First-principles data

initially bare Al(111), then modified (added Br: 7.3 per nm²), recoil ejection of AlBr2 from the surface, kick along the outward normal to the group AlBr2 as a whole, which has 2 Al-Br bonds to the surface and whose Al lies 1.27 Å below the highest atom, 0.83 nm² cell at 0 K, one trajectory after a recoil of 3.434 eV | r²SCAN molecular dynamics | polar ejection angle θ of AlBr3 at the moment of escape: 11 deg | lateral center-of-mass kinetic energy of AlBr3 upon detachment from the surface: 0.00 eV | internal (rotational + vibrational) kinetic energy of the ejected AlBr3 as it comes clear: 0.47 eV | substrate kinetic energy as AlBr3 escapes from the surface: 1.20 eV | greatest atomic displacement in the substrate at the instant the recoiling AlBr3 escapes: 1.30 Å
Cl-covered monoclinic HfO2(-111) with 2.3 terminal (on-top) and 6.9 bridging Cl per nm², recoil ejection of HfCl from the surface, kick along the outward normal to the group HfCl as a whole with ligands that it shared with its neighbours, which has 6 Hf-O, 1 Hf-Cl and 1 Cl-Hf bonds to the surface and whose Hf lies 2.88 Å below the highest atom, 1.31 nm² cell at 0 K, one trajectory after a recoil of 15.58 eV | r²SCAN molecular dynamics (remark: may be off, as the trajectory didn't conserve energy well) | polar ejection angle θ of HfCl3O at the moment of escape: 10 deg | lateral center-of-mass kinetic energy of HfCl3O upon detachment from the surface: 0.06 eV | internal (rotational + vibrational) kinetic energy of the ejected HfCl3O as it comes clear: 0.41 eV | substrate kinetic energy as HfCl3O escapes from the surface: 2.58 eV | greatest atomic displacement in the substrate at the instant the recoiling HfCl3O escapes: 2.44 Å